Simulation summary

HfPt2 in Cmcm, No. 63 by DFT (r2SCAN) → elastic constant (C11) 314 GPa, elastic constant (C12) 168 GPa, elastic constant (C13) 127 GPa, elastic constant (C22) 334 GPa, elastic constant (C23) 139 GPa, elastic constant (C33) 290 GPa
Al2MgO6V in P1, No. 1 by r2SCAN+U → elastic constant (C45) -2.5 GPa, elastic constant (C46) -0.7 GPa, elastic constant (C56) -17.3 GPa
B2C6Ca in Fmm2, No. 42 by DFT (r2SCAN) → elastic constant (C44) 12.2 GPa, elastic constant (C55) 266 GPa, elastic constant (C66) 17.2 GPa
C5H8NO8PSr2 in P-1, No. 2 by r2SCAN+rVV10 → elastic constant (C45) 1.9 GPa, elastic constant (C46) 2.1 GPa, elastic constant (C56) -0.1 GPa